* tetragonal silver indium selenide (103) on top of tetragonal copper gallium telluride (103), coincidence cell 2: r2SCAN+rVV10 reversible work per unit area to separate the interface into two free surfaces 1.35 J m⁻², minimum film–substrate interatomic distance 2.40 angstrom, interfacial dipole 0.59 eV
* tetragonal Ga₂AsP(112) [zincblende (110)] on top of tetragonal CdZnTe₂(100) [zincblende (110)]: r2SCAN+rVV10 work per unit area to separate the interface into two free surfaces 0.44 J m⁻², shortest distance across the interface 2.50 angstrom, interfacial dipole 0.15 eV
* Fm-3m TiN(100) on Fm-3m VN(100): r2SCAN+rVV10 work per unit area to separate the interface into two free surfaces 3.04 J m⁻², shortest distance across the interface 2.03 angstrom, contact potential difference Φ(film) − Φ(substrate) -0.97 eV
* monoclinic tantalum diantimonide (001) on top of CsCl-type YbIn(110): r2SCAN+rVV10 work per unit area to separate the interface into two free surfaces 2.36 J m⁻², shortest distance across the interface 2.80 angstrom, contact potential difference Φ(film) − Φ(substrate) 0.11 eV
* film of palladium(111) on lithium chloride (001) (rock salt type): r2SCAN+rVV10 (remark: this method failed a lab check: a work of adhesion's change between two substrates) reversible work per unit area to separate the interface into two free surfaces 0.61 J m⁻², interfacial work of adhesion (bounded above by 2γ of the metal) 0.61 J m⁻², Young's contact angle 133 °
* Cu(001) on La2O3(0001) (A-type sesquioxide structure): r2SCAN+rVV10 (remark: this method failed a lab check: a work of adhesion's change between two substrates) reversible work per unit area to separate the interface into two free surfaces 1.03 J m⁻², interfacial work of adhesion (bounded above by 2γ of the metal) 1.03 J m⁻², Young's contact angle 119 °
* NiAs-type rhodium monotelluride (101̄0) on top of tetragonal Zr₃Ge(110): r2SCAN+rVV10 work per unit area to separate the interface into two free surfaces 3.44 J m⁻², shortest distance across the interface 2.56 angstrom, contact potential difference Φ(film) − Φ(substrate) 0.99 eV
* NaTl-type LiGa(110) on top of rock-salt magnesium oxide (100): r2SCAN+rVV10 (remark: this method failed a lab check: work of separation) work per unit area to separate the interface into two free surfaces 0.59 J m⁻²